| compound | symmetry | case | theory | result |
|---|---|---|---|---|
| orthorhombic Ba4Sr2Mg2MnZrMo2O18 | Immm | - | r2SCAN+U | V/N 13 Å³ per atom |
| chalcopyrite BeSiAs2 | I-42d | - | r2SCAN+rVV10 | V/N 19 Å³ per atom |
| PbCo7F16 | C2 | - | r2SCAN+U | V/N 12 Å³ per atom |
| Be3Al4O9 | P-1 | - | hybrid DFT (HSE06) | theoretical min. direct gap 7.84 eV |
| orthorhombic Ta4PtZn2(221) surface | Cmmm | - | DFT (r2SCAN) | surface energy 2.5 J m⁻² |
| tetragonal YNbO4(101) surface | I4_1/amd | - | DFT (r2SCAN) | surface energy 0.9 J m⁻² |
| trigonal BiGeTe2 | P-3m1 | - | HSE06 with spin-orbit coupling | theoretical bandgap energy 0.0 eV |
| tetragonal Cd4ZnTe5 | I-4 | - | r2SCAN+rVV10 | elastic shear modulus 15 GPa; Young's modulus of elasticity 41 GPa |
| Zr2Co5AlB2 | P4/mbm | (310) surface | DFT (r2SCAN) | surface energy 2.8 J m⁻² |
| AgSnBr3 | R3c | - | hybrid DFT (HSE06) | theoretical bandgap energy 3.1 eV |
| rhombohedral Zr4Fe7Si | R-3m | - | DFT (r2SCAN) | V/N 15 Å³ per atom |
| tetragonal ScTaSi2O8 | I-4m2 | - | r2SCAN0 | magnetic moment per atom 0.0 Bohr magnetons per atom |